Simulation summary

Crystal & Symmetry & Case & Functional & Remark & Result \\
\hline
Zn4P6N12Se & I-43m, #217 & electron carriers & HSE06 + spin-orbit coupling & - & S (600 K, doping 1e+18 cm⁻³) -580 uV/K; S (600 K, doping 1e+19 cm⁻³) -383 uV/K; S (600 K, doping 1e+20 cm⁻³) -198 uV/K; S (600 K, doping 1e+21 cm⁻³) -96 uV/K \\
La3SnO6 & Cmc21 & holes & HSE06 + spin-orbit coupling & - & S (600 K, doping 1e+18 cm⁻³) 1 uV/K; S (600 K, doping 1e+19 cm⁻³) 1 uV/K; S (600 K, doping 1e+20 cm⁻³) 6 uV/K; S (600 K, doping 1e+21 cm⁻³) -1 uV/K \\
CdZnSeS & P3m1, #156 & electron carriers & r2SCAN + spin-orbit coupling & - & S (600 K, doping 1e+18 cm⁻³) -341 uV/K; S (600 K, doping 1e+19 cm⁻³) -161 uV/K; S (600 K, doping 1e+20 cm⁻³) -51 uV/K \\
Li3AuS2 & Ibam, #72 & positive charge carriers (holes) & HSE06 + spin-orbit coupling & - & S (600 K, doping 1e+18 cm⁻³) 563 uV/K; S (600 K, doping 1e+19 cm⁻³) 368 uV/K; S (600 K, doping 1e+20 cm⁻³) 198 uV/K; S (600 K, doping 1e+21 cm⁻³) 73 uV/K \\
cubic PbTiO3 & Pm-3m & electrons & r2SCAN + spin-orbit coupling & - & S (600 K, doping 1e+18 cm⁻³) -747 uV/K; S (600 K, doping 1e+19 cm⁻³) -548 uV/K; S (600 K, doping 1e+20 cm⁻³) -350 uV/K; S (600 K, doping 1e+21 cm⁻³) -155 uV/K \\
copper cadmium germanium sulfide & I-42m, #121 & positive charge carriers (holes) & r2SCAN + spin-orbit coupling & The undoped crystal's own electrons and holes change the coefficient by 10 μV/K or more up to 10¹⁹ per cm³ at 900 K, and the second set's often at heavier doping and lower temperature too. Those values hang on the gap, and on giving electrons and holes the same relaxation time. r2SCAN usually makes a gap too narrow. HSE06 gives these bands a gap of 1.60 eV & S (600 K, doping 1e+18 cm⁻³) 704 uV/K; S (600 K, doping 1e+19 cm⁻³) 512 uV/K; S (600 K, doping 1e+20 cm⁻³) 317 uV/K; S (600 K, doping 1e+21 cm⁻³) 142 uV/K \\
Y6MoO12 & R-3 & electrons & HSE06 + spin-orbit coupling & The electrons are so heavy that they may hop rather than move in bands, which the calculation assumes & S (600 K, doping 1e+18 cm⁻³) -774 uV/K; S (600 K, doping 1e+19 cm⁻³) -576 uV/K; S (600 K, doping 1e+20 cm⁻³) -377 uV/K; S (600 K, doping 1e+21 cm⁻³) -174 uV/K \\
orthorhombic SiP & Cmc21 & electrons & HSE06 + spin-orbit coupling & - & S (600 K, doping 1e+18 cm⁻³) -667 uV/K; S (600 K, doping 1e+19 cm⁻³) -469 uV/K; S (600 K, doping 1e+20 cm⁻³) -275 uV/K; S (600 K, doping 1e+21 cm⁻³) -104 uV/K \\
Ba3HfTi2O9 & P-3m1 & electrons & HSE06 + spin-orbit coupling & - & S (600 K, doping 1e+18 cm⁻³) -705 uV/K; S (600 K, doping 1e+19 cm⁻³) -507 uV/K; S (600 K, doping 1e+20 cm⁻³) -313 uV/K; S (600 K, doping 1e+21 cm⁻³) -139 uV/K \\
BiSiF7 & P21, #4 & positive charge carriers (holes) & r2SCAN + spin-orbit coupling & - & S (600 K, doping 1e+18 cm⁻³) 718 uV/K; S (600 K, doping 1e+19 cm⁻³) 520 uV/K; S (600 K, doping 1e+20 cm⁻³) 322 uV/K; S (600 K, doping 1e+21 cm⁻³) 129 uV/K \\
Ba2ZnSb2 & Ibam & holes & r2SCAN + spin-orbit coupling & The undoped crystal's own electrons and holes change the coefficient by 10 μV/K or more up to 10¹⁹ per cm³ at 600 K and up to 10¹⁹ at 900 K, and the second set's often at heavier doping and lower temperature too. Those values hang on the gap, and on giving electrons and holes the same relaxation time. r2SCAN usually makes a gap too narrow. HSE06 gives these bands a gap of 0.58 eV & S (600 K, doping 1e+18 cm⁻³) 219 uV/K; S (600 K, doping 1e+19 cm⁻³) 356 uV/K; S (600 K, doping 1e+20 cm⁻³) 192 uV/K; S (600 K, doping 1e+21 cm⁻³) 74 uV/K \\
MgBeSn2P4 & I-4, #82 & electron carriers & HSE06 + spin-orbit coupling & - & S (600 K, doping 1e+18 cm⁻³) -585 uV/K; S (600 K, doping 1e+19 cm⁻³) -391 uV/K; S (600 K, doping 1e+20 cm⁻³) -224 uV/K; S (600 K, doping 1e+21 cm⁻³) -106 uV/K \\